Simulation summary

- Ba2AuZn6Ga in C2/m: r2SCAN CIE L* 81, redness (a*) 2, CIE b* -1, C* value in CIELAB color space 2
- Ca2Pt7AlP3 in I-4m2: r2SCAN CIE L* 78, redness (a*) 1, CIE b* 3, C* value in CIELAB color space 4